crystal  symmetry  system  measured  method  remark  result
Sc$_{3}$Sb$_{2}$S  Immm, no. 71  in the unit cell of Sc$_{3}$As$_{2}$S  -  DFT (r2SCAN)  -  theoretical VBM–CBM gap 0.0 eV
Zn$_{2}$Mn$_{2}$S$_{3}$Te  Pm, no. 6  -  -  DFT (r2SCAN)  -  max. atomic spin moment m$_{s}$ 4.252 μB
NbMoSi$_{2}$  Imm2, no. 44  -  -  DFT (r2SCAN)  -  mean atomic volume 16 A^3/atom
TaZr$_{2}$Se$_{6}$  P$\bar{3}$m1, no. 164  -  -  DFT-LDA  -  mean atomic volume 23 A^3/atom
RbNaMgSe$_{2}$  I$\bar{4}$m2, no. 119  in the unit cell of RbNaCdSe$_{2}$  -  hybrid DFT (HSE06)  -  theoretical lowest direct bandgap 3.071 eV
HfTiPd$_{6}$Zn$_{4}$  I4/mmm, no. 139  -  -  DFT-LDA  doubtful: it includes the strain energy of another functional's geometry  enthalpy of mixing ΔH$_{mix}$ from the P4/mmm end members TiPd$_{3}$Zn$_{2}$ and HfPd$_{3}$Zn$_{2}$ -5.641 meV atom⁻¹
BaCd$_{5}$  P6/mmm, no. 191  -  -  DFT (r2SCAN)  doubtful  average DOS within approximately ±0.2 eV of the Fermi level 0.413 states/eV per atom
HfScZn$_{2}$  Fm$\bar{3}$m, no. 225  -  -  WC  -  lowest zone-center optical phonon frequency (negative if imaginary) 131.1 cm-1
Na$_{2}$HfSeO$_{6}$  R$\bar{3}$, no. 148  -  -  hybrid DFT (HSE06)  -  enthalpy of formation -1.8 eV atom⁻¹
MgCo$_{3}$Al$_{2}$  P4/mmm, no. 123  -  -  SCAN+rVV10  doubtful: it includes the strain energy of another functional's geometry  enthalpy of formation -0.4 eV atom⁻¹
ScZn2SbO6  R3  -  -  PBEsol+U  -  theoretical VBM–CBM gap 3.0 eV
WO$_{3}$  Pbcn, no. 60  at p = 6 GPa  WO3 (P21/c) at ambient pressure: smallest direct gap 3.5 eV (direct optical gap, photoelectrochemical)  DFT (r2SCAN)  -  theoretical lowest direct bandgap 2.022 eV